Calculated properties

* CaCu in R-3m: r2SCAN+rVV10 optical dielectric constant (real part, 633 nm) -11, imaginary part of the dielectric function at 633 nm 5.5
* Sc3Rh4P4 in Immm: DFT-r2SCAN optical dielectric constant (real part, 633 nm) 12, imaginary part of the dielectric function at 633 nm 17
* TaW5 in Cmmm: DFT-r2SCAN optical dielectric constant (real part, 633 nm) -0.88, imaginary part of the dielectric function at 633 nm 24
* Sr2AgBi in P4/mmm: r2SCAN+rVV10 optical dielectric constant (real part, 633 nm) -1.2, imaginary part of the dielectric function at 633 nm 13
* Ag5O6Te in C2/m: DFT-r2SCAN optical dielectric constant (real part, 633 nm) 4.1, imaginary part of the dielectric function at 633 nm 2.2
* CuPt in P-6m2: DFT-r2SCAN optical dielectric constant (real part, 633 nm) -9.8, imaginary part of the dielectric function at 633 nm 18
* CuMgSi2Sr in I-4m2: DFT-r2SCAN optical dielectric constant (real part, 633 nm) 4.5, imaginary part of the dielectric function at 633 nm 15
* SiTi3 in Pm-3m: DFT-r2SCAN optical dielectric constant (real part, 633 nm) 1.3, imaginary part of the dielectric function at 633 nm 17
* SbTe2 in Cmce: r2SCAN+rVV10 optical dielectric constant (real part, 633 nm) -7.8, imaginary part of the dielectric function at 633 nm 27
* TiMnPt6 in P4/mmm: DFT-r2SCAN optical dielectric constant (real part, 633 nm) 4.6, imaginary part of the dielectric function at 633 nm 41
* Au2Pt2Y5 in Cmce: DFT-r2SCAN optical dielectric constant (real part, 633 nm) -6.4, imaginary part of the dielectric function at 633 nm 18
* Cu6S8SnW in P-4m2: DFT-r2SCAN optical dielectric constant (real part, 633 nm) 5.9, imaginary part of the dielectric function at 633 nm 10
* N2Zr3 in Immm: DFT-r2SCAN optical dielectric constant (real part, 633 nm) -1.3, imaginary part of the dielectric function at 633 nm 25
* HfNb2Pd9 in I4/mmm: DFT-r2SCAN optical dielectric constant (real part, 633 nm) 15, imaginary part of the dielectric function at 633 nm 27
* Ni2RhSb in I-4m2: DFT-r2SCAN optical dielectric constant (real part, 633 nm) -7.0, imaginary part of the dielectric function at 633 nm 19
* BaGeSn in P63/mmc: DFT-r2SCAN optical dielectric constant (real part, 633 nm) 11, imaginary part of the dielectric function at 633 nm 19
* strontium-intercalated graphite (C6Sr): DFT-r2SCAN optical dielectric constant (real part, 633 nm) -7.8, imaginary part of the dielectric function at 633 nm 1.4
* BiCa2SbZr2 in P4mm: r2SCAN+rVV10 optical dielectric constant (real part, 633 nm) 3.6, imaginary part of the dielectric function at 633 nm 9.8
* AgLa5Sn2 in I4/mmm: DFT-r2SCAN optical dielectric constant (real part, 633 nm) -6.2, imaginary part of the dielectric function at 633 nm 19
* Ca2Cu3Si5 in Ibam: DFT-r2SCAN optical dielectric constant (real part, 633 nm) 8.6, imaginary part of the dielectric function at 633 nm 20
* Rh3Si4 in Pnma: DFT-r2SCAN optical dielectric constant (real part, 633 nm) 14, imaginary part of the dielectric function at 633 nm 18
* CaIrSi in P4/nmm: DFT-r2SCAN optical dielectric constant (real part, 633 nm) 1.2, imaginary part of the dielectric function at 633 nm 14
* Pt3Sb2 in Ibam: DFT-r2SCAN optical dielectric constant (real part, 633 nm) -4.6, imaginary part of the dielectric function at 633 nm 21
* BaPd3Sn2 in P6/mmm: DFT-r2SCAN optical dielectric constant (real part, 633 nm) -5.2, imaginary part of the dielectric function at 633 nm 14
* AgAl3Ni2 in P4/mmm: DFT-r2SCAN optical dielectric constant (real part, 633 nm) 0.80, imaginary part of the dielectric function at 633 nm 15
* Ca2Pd5Zn5 in Pmmm: DFT-r2SCAN optical dielectric constant (real part, 633 nm) -11, imaginary part of the dielectric function at 633 nm 13
* Mn4TaZn in F-43m: DFT-r2SCAN optical dielectric constant (real part, 633 nm) -6.5, imaginary part of the dielectric function at 633 nm 35
* Cu3Ga4PdSr2 in P-4m2: DFT-r2SCAN optical dielectric constant (real part, 633 nm) -17, imaginary part of the dielectric function at 633 nm 12
* Au4InZn2 in Cmcm: DFT-r2SCAN optical dielectric constant (real part, 633 nm) -24, imaginary part of the dielectric function at 633 nm 20
* GaNTiV in P-3m1: DFT-r2SCAN optical dielectric constant (real part, 633 nm) 5.1, imaginary part of the dielectric function at 633 nm 26
* AlPtTm in Pnma: DFT-r2SCAN optical dielectric constant (real part, 633 nm) -3.0, imaginary part of the dielectric function at 633 nm 16
* La2SeSn in Cmcm: r2SCAN+rVV10 optical dielectric constant (real part, 633 nm) 1.5, imaginary part of the dielectric function at 633 nm 9.7